Simulation summary

Crystal & Functional & Remark & Result \\
\hline
Ti dissolved in Ni at 600 K & r2SCAN & - & free energy of segregation to grain boundaries -0.404 eV; segregation energy at the deepest site -0.504 eV; volume added per dissolved atom 3.92 Å³ \\
film of HfTe$_3$ (001) on NdBO$_3$ (011) & r²SCAN+rVV10 & - & shortest distance across 3.27 Å; interface dipole 0.225 eV \\
CdS (000$\bar{1}$) covered by Sr & r2SCAN & - & interface energy -4.73 J/m² \\
film of CeO$_2$ (111) on CaI$_2$ (0001) & r²SCAN+rVV10 & - & work of separation 0.231 J/m²; shortest distance across 3.37 Å; interface dipole 0.123 eV \\
a-La$_{0.6}$Si$_{0.4}$O$_{1.46}$N$_{0.16}$/GaN interface & r²SCAN with hybrid band edges & a learned potential made the glass & hole barrier 0.0270 eV \\
P-6m2 WC(10-10) on Pnma Mg2SiO4(100) & r²SCAN+rVV10 with HSE06 band edges & this method failed a lab check: a barrier's change between two metals on one substrate & electron barrier 4.83 eV; hole barrier 1.95 eV \\
KTaO$_3$/YInO$_3$ interface (substrate: SrTiO$_3$(001)) & a dielectric-dependent hybrid+SOC & - & hole barrier from the first layer into the second -0.365 eV; calculated first layer's gap 3.85 eV; calculated second layer's gap 4.90 eV \\
P63/mmc Sc2O2S(0001) on P-3m1 La2O3(0001) & r²SCAN+rVV10 & - & work of separation 0.719 J/m²; shortest distance across 2.10 Å; interface dipole 0.955 eV \\